Simulation summary

When Ni4BPb [P4/mmm] is calculated with PET-OMat-S (machine-learned potential) (remark: without LO-TO splitting), the top zone-centre optical mode is 500 cm-1.

When Cs2SnF6 [Fm-3m] is calculated with PBEsol (remark: without LO-TO splitting), the top zone-centre optical mode is 540 cm-1.

We ran SevenNet-0 (machine-learned potential) on Ba2LiO2F [R-3m] (remark: without LO-TO splitting) and found that its top zone-centre optical mode is 708 cm-1.

When RhCd3Cu4 [I4/mmm] is calculated with PBEsol (remark: without LO-TO splitting), the top zone-centre optical mode is 204 cm-1.

We ran PBEsol on MgZn5Te6 [P3m1] (remark: without LO-TO splitting) and found that its top zone-centre optical mode is 288 cm-1.

When Ba2Li6In [P-3m1] is calculated with PBEsol (remark: without LO-TO splitting), the top zone-centre optical mode is 307 cm-1.

We ran PET-MAD-S 1.6 (machine-learned potential) on TiW2Ge2 [P4/mbm] (remark: without LO-TO splitting) and found that its top zone-centre optical mode is 298 cm-1.

We ran PET-MAD-S 1.6 (machine-learned potential) on RbKCdTe [F-43m] (remark: without LO-TO splitting) and found that its top zone-centre optical mode is 100 cm-1.

When Au2CdSiSe2Te2 [Fmm2] is calculated with r2SCAN (remark: without LO-TO splitting), the top zone-centre optical mode is 356 cm-1.

When RuCo6Ni [P4/mmm] is calculated with PBEsol (remark: without LO-TO splitting), the top zone-centre optical mode is 258 cm-1.

We ran PET-OMat-S (machine-learned potential) on AgPb2As3 [Cc] (remark: without LO-TO splitting) and found that its top zone-centre optical mode is 182 cm-1.

We ran MACE-MPA-0 (machine-learned potential) on VTaMnGe [F-43m] (remark: without LO-TO splitting) and found that its top zone-centre optical mode is 225 cm-1.

We ran SevenNet-0 (machine-learned potential) on Hf4FeIr3 [I4/mmm] (remark: without LO-TO splitting) and found that its top zone-centre optical mode is 126 cm-1.

When ZrVCu2Pb4 [P4mm] is calculated with PET-OMat-S (machine-learned potential) (remark: without LO-TO splitting), the top zone-centre optical mode is 155 cm-1.

When PbSnZnTe3 [Imm2] is calculated with PET-OMat-S (machine-learned potential) (remark: without LO-TO splitting), the top zone-centre optical mode is 124 cm-1.

When Cs4TiVF10 [C2/m] is calculated with MACE-MPA-0 (machine-learned potential) (remark: without LO-TO splitting), the top zone-centre optical mode is 451 cm-1.

We ran SG4 on MgZn5Se6 [P-62m] (remark: without LO-TO splitting) and found that its top zone-centre optical mode is 303 cm-1.

When ordered Sn0.5Ge0.5Pb2 [P3m1] is calculated with PET-OMAD-S (machine-learned potential) (remark: without LO-TO splitting), the top zone-centre optical mode is 180 cm-1.

When Sn5SSe4 [I4/m] is calculated with PET-OMat-S (machine-learned potential) (remark: without LO-TO splitting), the top zone-centre optical mode is 149 cm-1.

When CH6F6N3As [R-3m] is calculated with HSE06+D3(BJ) (remark: without LO-TO splitting), the top zone-centre optical mode is 3727 cm-1.

We ran PET-MAD-S 1.6 (machine-learned potential) on In2AlBAs4 [Amm2] (remark: without LO-TO splitting) and found that its top zone-centre optical mode is 517 cm-1.

When ZnPd2In [P63/mmc] is calculated with PET-OMat-S (machine-learned potential) (remark: without LO-TO splitting), the top zone-centre optical mode is 190 cm-1.

When NiCo2CuAl4 [R-3m] is calculated with MACE-MPA-0 (machine-learned potential) (remark: without LO-TO splitting), the top zone-centre optical mode is 323 cm-1.

When ordered PbMgS0.5Se1.5 [P3m1] is calculated with PET-OMAD-S (machine-learned potential) (remark: without LO-TO splitting), the top zone-centre optical mode is 305 cm-1.